First-principles data

[r²SCAN] monoclinic hafnium oxide (P2_1/c, monoclinic), chromium incorporated on the hafnium sublattice (Cr_Hf), charge -1, 3 unpaired electrons: off-center displacement of Cr = 0.25 Å
[RPBE//r2SCAN+rVV10] (0001) surface of β-Si3N4 covered with NH2 (6.0 nm⁻²) and NH (6.0 nm⁻²), reaction Al-N-H* + Ti(NMe2)4 → Al-N-Ti(NMe2)3* + HNMe2 (next cycle's ligand exchange; following N-H* + AlMe3 → N-AlMe2* + CH4 and then N-AlMe2* + NH3 → N-AlMe(NH2)* + CH4 and then N-AlMe(NH2)* + NH3 → N-Al(NH2)2* + CH4; the grafted Al is bonded to one N and two NH2 of the surface), 1.50 nm² cell (remark: not checked against measurements): ΔE_ads of the pre-reaction complex (negative when bound) = 0.97 eV, ΔE from infinitely separated reactants to infinitely separated products = 0.59 eV, E(adsorbed products before desorption) − E(separated reactants) = 1.02 eV, volatile by-product desorption energy = -0.43 eV
[r2SCAN+rVV10] (1-102)-oriented α-phase Al2O3 (initially adsorbate-free) with 2 F substituted per O removed, at 1.6 O removed per nm², 1.22 nm² cell (remark: a rebuilt layer, which a real surface needn't reach): vacuum-referenced VBM of the slab's upper half = -7.36 eV, conduction band minimum of the slab's upper half relative to vacuum = -2.18 eV
[optB88-vdW//rev-vdW-DF2] reaction Ni(tmeda)Cl* → NiCl* + tmeda* on Ni(111), tmeda: tetramethylethylenediamine (remark: the same calculation in rev-vdW-DF2 missed its lab check; only an estimate, as no saddle converged): ETS − EIS, with the adsorbed reactant as initial state = 1.30 eV
[HSE06 on r2SCAN geometries] amorphous ternary oxide containing indium and gallium in a mole ratio of 2 to 1, In atom (bonded to 6 O at 2.09 to 2.40 Å), defect-free, quenched sample 6 (remark: such values missed their lab check, which had only other elements; a learned potential made the glass; the sign means little, as η is near 1): C_Q (e²qQ/h) of ¹¹⁵In = 129 MHz
[r2SCAN on r2SCAN+rVV10 geometries] fluorinated (111) surface of cubic bixbyite Y2O3 with 3.1 bridging F atoms per nm², C atom (in C5HF6O2; bonded to 3 F and C; C-F 1.33 to 1.35 Å, C-C 1.54 Å) of reacted hexafluoroacetylacetone (enol) (split into C5HF6O2 (on Y) and H (on O)), coverage 0.52 per nm² (remark: other products may be lower; less sure, as electrons probably drifted into a level that the hole pulls down): Bader charge on C in the core-hole state, including the charge of the hole = 0.91 e, Bader electrons gained by the adsorbate upon core-hole creation (overestimates the charge transfer) = 0.13
[r2SCAN+rVV10] a shorted capacitor of wurtzite Al0.67Sc0.33N (0001) between Ti-ended TiN(111) electrodes, 8 cation planes thick, ordered alloy with zigzag chains of the rarer cation, rock-salt TiN strained to fit the film, abrupt single-domain model, with Hf in place of all the outermost cations at its top interface, polarized toward the top interface, at the interface that the polarization points toward (remark: not checked against measurements; the electrode is strained by up to 5.6%; the film reconstructed here): areal number density of film N to electrode Ti contacts = 10.9 per nm², smallest interatomic separation between film-side N and electrode-side Ti = 2.14 Å, average contact length d_avg from nitrogen in the film to titanium in the electrode = 2.14 Å, areal number density of film Hf to electrode Ti contacts = 43.4 per nm², smallest interatomic separation between film-side Hf and electrode-side Ti = 2.83 Å, average contact length d_avg from hafnium in the film to titanium in the electrode = 3.32 Å
[DD-RSH-CAM] ordered Hf0.5Zr0.5O2 (P2_1, monoclinic), lithium interstitial (Li_i), an ordered alloy (remark: the carriers may be the host's own; a lower state may be missing; this method missed its lab check): (0/1+) CTL above the VBM = 5.76 eV, (0/1+) CTL below the CBM = 0.96 eV
[HSE06] arsenic on the aluminum site near the interface of Al2O3 on cation-terminated In0.5Ga0.5As(001), 5.8 Å into the amorphous Al2O3 from interface 1, the upper cation-terminated (001) face of In0.5Ga0.5As against Al2O3, at a site bonded to 5 O (remark: one site in one model): spin-only total magnetic moment of the supercell, charge state +2 = 0.00 μB, d_min of the As atom (bond to O, q = +2) = 1.651 Å, atomic charge of As in the intrinsic atomic orbital basis, charge state +2 = 2.04 e
[DD-PBE0 on HSE06 geometries] 4H-silicon carbide, complex formed by oxygen incorporated on the carbon sublattice and titanium incorporated on the silicon sublattice (O_C–Ti_Si), 4H polytype, charge +1, spin 1/2, on the hexagonal site of C and the quasi-cubic site of Si, about Cs symmetry, nucleus: O with 3 Si at 1.90 to 1.92 Å and 1 Ti at 2.13 Å, part of the defect, 2.13 Å from the atom with the most spin: isotropic ¹⁷O HFCC = -3.40 MHz, ¹⁷O anisotropic hfi parameter (A∥ − a)/2 = -2.83 MHz, ¹⁷O NQCC = 4.09 MHz, Voronoi spin population of the atom = 0.037 electrons
[HSE06] silicon, complex formed by tin on a lattice site and tellurium on a lattice site (Sn_Si–Te_Si), in its lowest form at each charge: change in charged-state formation energy at EF = VBM, q = +1, hydrostatic ΔV/V = -1.5% = 216 meV, change in charged-state formation energy at EF = VBM, q = +1, hydrostatic ΔV/V = +1.5% = -212 meV, strain-induced change in formation energy of the defect in charge state +1 with the Fermi level at the valence band maximum, most favourable orientation, (001) biaxial strain of -2% = 421 meV, strain-induced change in formation energy of the defect in charge state +1 with the Fermi level at the valence band maximum, most favourable orientation, (001) biaxial strain of +2% = -233 meV, formation energy at -1% strain under [110] uniaxial stress relative to the unstrained crystal, charge state +1, energetically most favourable orientation, Fermi level at the valence band maximum = 136 meV, formation energy at +1% strain under [110] uniaxial stress relative to the unstrained crystal, charge state +1, energetically most favourable orientation, Fermi level at the valence band maximum = -75 meV
[r²SCAN] bixbyite indium oxide (Ia-3, cubic), complex formed by tungsten incorporated on the indium sublattice and zinc incorporated on the indium sublattice (W_In–Zn_In), charge +2, on the In site with 6 O at 2.13 to 2.23 Å: q_Bader(O) for one atom 1.3 Å from the defect center = -1.13 e, q_Bader(O) for one atom 1.6 Å from the defect center = -1.21 e, q_Bader(O) for one atom 2.5 Å from the defect center = -1.19 e, q_Bader(O) for one atom 2.6 Å from the defect center = -1.27 e, q_Bader(O) for one atom 2.7 Å from the defect center = -1.27 e, q_Bader(O) for one atom 2.9 Å from the defect center = -1.27 e
[r²SCAN] Ta (Im-3m), free-standing 2.04 nm diameter [100] nanowire, 60 atoms per repeat, 300 K, current along the wire (remark: not checked against measurements): G_ball (ΔEF = -0.2 eV) = 55.7 G₀, G_ball (ΔEF = -0.1 eV) = 54.0 G₀, G_ball (ΔEF = +0.1 eV) = 50.9 G₀, G_ball (ΔEF = +0.2 eV) = 51.5 G₀
[PBEsol (partly with r2SCAN force constants) + T-matrix] cubic carbon (Fd-3m, cubic), oxygen on a lattice site (O_C), charge -1, 1 unpaired electron (remark: not checked against measurements; leaves out scattering by the defect's spin or reorientation; rough, as its spin state depends on the k-points): lowest phonon scattering resonance frequency (sharp or broad) from phase-shift analysis = 8.6 THz
[PBEsol ΔSCF on r2SCAN+rVV10 geometries] bare InP(110), C atom (bonded to 3 H and N; one of 4 alike) of intact adsorbed SiMe2(NMe2)2, coverage 0.68 per nm² (remark: not checked against measurements): C 1s core-electron binding energy shift (ΔCEBE) from C with 3 H and one N as bonded neighbors in an isolated Me2Si(NMe2)2 molecule = -0.19 eV
[DD-PBE0 on HSE06 geometries] cassiterite (tin dioxide), complex formed by fluorine incorporated on the oxygen sublattice and zinc incorporated on the tin sublattice (F_O–Zn_Sn), charge 0, spin 1/2, about Cs symmetry, nucleus: Sn with 6 O at 2.01 to 2.14 Å, 2.14 Å from the atom with the most spin (remark: the isotropic part lacks core polarization): a_iso(¹¹⁹Sn) = 143 MHz, anisotropic part (A∥ − a)/2 of the ¹¹⁹Sn hyperfine interaction = 5.55 MHz
[harmonic transition-state theory on optB88-vdW//rev-vdW-DF2] surface reaction CC(O)O(ads) → CO2(ads) + C(ads) on oxygen-covered Ru(10-15) (14.8 O atoms/nm²), 1.35 nm² cell (remark: the same calculation in rev-vdW-DF2 missed its lab check on clean surfaces' barriers; the layer rearranges into a higher form than its reference, and a lower one may exist; the search may have missed a lower arrangement of the layer): log10(kf/s⁻¹) at 200 °C = 8.0, log10(kf/s⁻¹) at 300 °C = 9.1, log10(kf/s⁻¹) at 400 °C = 9.8
[PBEsol] 5-atom magnesium cluster on the (110) surface of molybdenum, unreacted with the surface (remark: the same calculation in r2SCAN+rVV10 missed its lab check): heaped or upright minus flat-lying energy difference = 1.41 eV
[r2SCAN+rVV10//rev-vdW-DF2] reaction Co(acac)3* → Co(CH3C(O)CHC(CH2)O)(acac)2* + H* on Si-terminated CoSi2(111) precovered with 2.0 N(CH3)2 per nm², 1.49 nm² cell, acac: acetylacetonate (remark: the same calculation in rev-vdW-DF2 missed its lab check on clean surfaces' barriers; it binds differently on the clean surface): transition-state destabilization relative to the clean surface, both energies referenced to the gas (positive = less stable) = 0.71 eV
[BEEF-vdW on rev-vdW-DF2 geometries] pristine tetragonal W2N (001), isostructural with β-Mo2N, ordered monolayer of the thiol C10H5F17S (R-SH → RS* + ½ H2, R = 1H,1H,2H,2H-perfluorodecyl), 3.64 molecules per nm², 2 per cell (remark: not checked against measurements; the uncoated surface has a lower, rebuilt form): energy of reaction per attached molecule starting from the unfunctionalised substrate and the gas (negative if downhill) = -2.68 eV
[LDA] Ga/Y co-doped zinc-blende AlN (4.17% Ga and 4.17% Y, as fractions of cation sites), stress-free, one quasi-random Al44Ga2Y2N48 cell (remark: the same calculation in HSE06 missed its lab check): calculated band gap (counting any defect levels) = 3.1 eV
[RPBE] orthorhombic zirconium disilicide (Cmcm, orthorhombic), complex formed by the nitrogen interstitial and the silicon vacancy (N_i–V_Si), vacancy on the 4c Si site whose nearest neighbor is Si at 2.39 Å, in a hole beside the vacant site (remark: not checked against measurements): formation energy relative to that of off-center N on Si's site, at the 4c Si site whose nearest neighbor is Si at 2.39 Å = -0.12 eV, defect formation energy relative to the lowest-energy N site at the Zr-rich limit where a native defect becomes spontaneous = 0.00 eV, defect formation energy relative to the lowest-energy N site at the Si-rich limit where a native defect becomes spontaneous = 1.99 eV, formation energy above that of the most favorable N site, for chemical potentials at the middle of their allowed range = 0.00 eV
[PBEsol ΔSCF on r2SCAN+rVV10 geometries] hydroxylated β-Ga2O3(010) surface with 5.8 terminal and 5.8 bridging OH groups per nm², surface O atom (bonded to H and Ga, and to Mg of the adsorbate; 0.2 Å below the adsorbate-free surface's top heavy atom; one of 2 alike) beside the adsorbed product of the step O-H* + MgCp2 → O-Mg(C5H5)* + CpH, coverage 0.73 per nm² (remark: its lab check passed, but had no case like this; the product may have lower forms): O 1s binding energy (referenced to the vacuum level of the adsorbate-free surface, calibrated to one measured line) = 536.99 eV, O 1s core-level shift with respect to the substrate line = 1.22 eV
[RPBE//r2SCAN+rVV10] GaN(0001) with 75% of the surface Ga atoms terminated by OH and 25% by H2O, etch step *Ga + *OH + HBr(g) → *Ga-Br + H2O(g) (HBr turning OH into H2O), 1.05 nm² cell (remark: not checked against measurements; a higher saddle may lie on the way; other bonds change too; the polar slab has an unscreened field; the saddle covers only a later part of the step; the saddle may be that of another motion; the surface is metastable, as it has a lower form): activation barrier relative to the initial state = 0.38 eV, energy of the transition state relative to the isolated reactants = 0.11 eV